{"formula": "SiC", "sg": "P6_3mc", "case": "B_i at the 90° Si-core Shockley partial in the basal plane, 4H polytype, Burgers vector 1/3⟨1-100⟩, line along ⟨11-20⟩, glide plane (0001), core structure: glide set, with the single-period reconstruction, one defect per 12.3 Å of line", "xc": "r2SCAN", "remark": "this method missed its lab check in Si", "defect–dislocation binding energy at EF = EV + 0.51 eV, positive for attraction [eV]": 2.46, "defect–dislocation binding energy at EF = EV + 2.07 eV, positive for attraction [eV]": 4.53}
{"formula": "Si", "sg": "Fd-3m", "case": "interstitial platinum atom at a 30° Shockley partial dislocation, Burgers vector 1/6⟨112⟩, line along ⟨110⟩, glide plane (111), core structure: glide set, with its core atoms paired along the line, one defect per 15.4 Å of line", "xc": "HSE06 on r2SCAN geometries", "remark": "the same calculation in r2SCAN missed its lab check", "dislocation binding energy of the defect with charge 0, positive if attractive [eV]": 1.22}